cubic TaNbMoMn (F-43m, no. 216), (110) surface plane, 4.4 Å slab
functional: r²SCAN
surface energy per unit area: 2.8 J/m²

trigonal Y3PtIn5 (P31m, no. 157), In-site Ge (9-fold site), substituted fraction x = 1/15
functional: r²SCAN
average DOS within approximately ±0.4 eV of the Fermi level: 0.310 states/eV per atom

triclinic CuCo2As2O8 (P-1, no. 2), As-site Ge, substituted fraction x = 1/8
functional: HSE
remark: doubtful
calculated largest energy gap near the Fermi level: 1.105 eV

hexagonal Ta3V3SiGe2 (P-62m, no. 189)
functional: HSE
total magnetic moment per atom: 0.5 μ_B/atom

monoclinic Cu2HgSiSeTe3 (Cm, no. 8)
functional: LDA
remark: doubtful: it includes the strain energy of another functional's geometry
formation energy from the elements: -0.1 eV/atom

monoclinic InGaTe3 (P21/c, no. 14), (001) surface plane, 11.0 Å slab
functional: HSE
average nearest-neighbour interatomic distance: 2.620 Å
height difference between the highest and lowest nuclei in the film: 10.05 Å
minimum interatomic distance: 2.507 Å

monoclinic LiLa2SbO6 (P21/c, no. 14), neutral vacant Li site, supercell size: 40 atoms, reference: pure elements
functional: r²SCAN+rVV10
E_form: 5.8 eV

cubic Pd3S4 (Fd-3m, no. 227), S-site Cl, substituted fraction x = 1/32
functional: r²SCAN
average DOS within approximately ±0.4 eV of the Fermi level: 0.444 states/eV per atom